Compound, Space group, Case, Theory, Result
PbZnSSe, P3m1, at 6 GPa, PBE, a 3.936 Å; unit-cell parameter c 22.96 Å; mass density 6.204 g/cm^3; mean nearest-neighbor separation 2.483 Å; minimum first-shell distance around S 2.332 Å; longest S bond length in the first coordination shell 2.907 Å
HgBa2CoO4, #123, -, RPBE, total magnetic moment per atom 0.24 Bohr magnetons per atom
NaSeH, #57, -, r²SCAN, calculated bandgap 2.98 eV
PbCaZr2O6, #121, -, MS2, directionally averaged hole effective mass (harmonic mean) 1.172 m₀